Calculated properties

crystal; space group; theory; remark; result; expt.
InBiTeSe; R3m, #160; SevenNet-0 (machine-learned potential); doubtful: it relaxed to a cell whose proportions differ from the given one's by over 8%; "GH 10.59 GPa; Young's modulus (Voigt–Reuss–Hill average) 28.19 GPa; C11 44.90 GPa; C12 19.12 GPa; C13 22.98 GPa; C33 32.32 GPa"; -
AlPtPdHf; F4̄3m, #216; PBEsol; without LO-TO splitting; highest-frequency Γ mode without LO–TO splitting 236 cm-1; -
spinel Ni₂GeO₄; -; PBEsol; -; "largest single-site spin moment (m_max) 1.538 μ_B; median optical excitation energy 4.274 eV"; ordered moment = 2.2 μB (cubic, for Ni, 4.2 K)
W₂ZrHfC₄; P2/m, #10; HSE06; -; mean density of states in a window of roughly ±0.2 eV centred on EF 0.219 states/eV per atom; -